loss of F⁺ from gas-phase IrHF⁺ leaving neutral IrH
functional: ωB97M-V//ωB97X-D3(BJ)
remark: not checked against measurements
energy change on dissociation at 0 K: 12.03 eV

gas-phase dissociation La(iPr-fmd)2⁻ → La(iPr-fmd)⁻ + iPr-fmd, iPr-fmd: N,N'-diisopropylformamidinato
functional: ωB97M-V//ωB97X-D3(BJ)
remark: not checked against measurements
energy change on dissociation at 0 K: 4.66 eV

gas-phase dissociation InHMe2⁺ → InMe2⁺ + H
functional: ωB97M-V//ωB97X-D3(BJ)
remark: not checked against measurements
energy change on dissociation at 0 K: 0.49 eV

gas-phase fragmentation of the LuI₂⁻ anion to I⁻ and neutral LuI
functional: ωB97M-V//ωB97X-D3(BJ)
remark: not checked against measurements
energy change on dissociation at 0 K: 2.00 eV

gas-phase dissociation W(NMe2)⁺ → W⁺ + NMe2
functional: ωB97M-V//ωB97X-D3(BJ)
remark: not checked against measurements
energy change on dissociation at 0 K: 4.61 eV

gas-phase dissociation CF3OH⁺ → CF3O⁺ (much stretched) + H, parent molecule: trifluoromethanol
functional: ωB97M-V//ωB97X-D3(BJ)
remark: not checked against measurements; DFT may falsely share the charge between the ion's pieces
energy change on dissociation at 0 K: 4.95 eV

loss of Cl⁺ from gas-phase NiCl(OH)⁺ leaving neutral Ni(OH)
functional: ωB97M-V//ωB97X-D3(BJ)
remark: not checked against measurements
energy change on dissociation at 0 K: 6.27 eV

gas-phase dissociation MoO2MeCl⁻ → Mo(O)MeCl + O⁻
functional: ωB97M-V//ωB97X-D3(BJ)
remark: not checked against measurements; unsure, as CCSD(T) disagrees
energy change on dissociation at 0 K: 6.97 eV

gas-phase dissociation SnH2Et2⁻ → SnH2Et⁻ + C2H5
functional: ωB97M-V//ωB97X-D3(BJ)
remark: not checked against measurements; the ion is at best metastable
energy change on dissociation at 0 K: 0.34 eV

the gas-phase dissociation GeH(CF3)⁺ → Ge(CF3)⁺ (rearranged) + H
functional: ωB97M-V//ωB97X-D3(BJ)
remark: not checked against measurements
energy change on dissociation at 0 K: 0.66 eV

gas-phase dissociation BF3(NH3)⁺ (in loosely held pieces) → BF2(NH3)⁺ + F
functional: ωB97M-V//ωB97X-D3(BJ)
remark: not checked against measurements; a structure keeps a stray imaginary mode
energy change on dissociation at 0 K: 2.02 eV

gas-phase dissociation VO(OiPr)⁺ → VO⁺ + OiPr
functional: ωB97M-V//ωB97X-D3(BJ)
remark: not checked against measurements; unsure, as CCSD(T) disagrees
energy change on dissociation at 0 K: 3.66 eV

gas-phase Cl atom loss from SrCl⁺ to form Sr⁺
functional: ωB97M-V//ωB97X-D3(BJ)
remark: not checked against measurements
energy change on dissociation at 0 K: 4.42 eV

loss of Br⁺ from gas-phase CCl₂BrI⁺ leaving neutral CCl₂I
functional: ωB97M-V//ωB97X-D3(BJ)
remark: not checked against measurements; the ion is at best metastable
energy change on dissociation at 0 K: 4.30 eV

the gas-phase dissociation HfPhCl3⁺ → HfCl3 + Ph⁺
functional: ωB97M-V//ωB97X-D3(BJ)
remark: not checked against measurements
energy change on dissociation at 0 K: 2.94 eV

ZrO⁻ + Br dissociation channel of isolated ZrOBr⁻
functional: ωB97M-V//ωB97X-D3(BJ)
remark: not checked against measurements; spin-contaminated
energy change on dissociation at 0 K: 4.55 eV